Calculated properties

Compound & System & Method & Remark & Result \\
\hline
shorted capacitor of wurtzite Al0.67Sc0.33N (0001) on Ti-ended TiN(111) and under Al(111) & 8 cation planes thick, ordered alloy with zigzag chains of the rarer cation, rock-salt TiN and fcc Al strained to fit the film, abrupt single-domain model, polarized away from the top interface & TASK on r2SCAN+rVV10 geometries & not checked against measurements; the bottom electrode is strained by up to 5.6%; an electrode reconstructed & internal electric field along the film normal (positive along the polarization) 4.1 MV/cm \\
clean TiN(100) & reaction Hf(MeCp)2Me(OMe) → Hf(MeCp)2Me* + OMe* (Hf(MeCp)2Me(OMe) = methoxo(methyl)bis(methylcyclopentadienyl)hafnium), A = 1.16 nm² per cell & rev-vdW-DF2//r2SCAN+rVV10 & r2SCAN+rVV10 missed its lab check on barriers & E$_a$ from the adsorbed state 0.98 eV; transition-state energy relative to the separated reactants -0.07 eV \\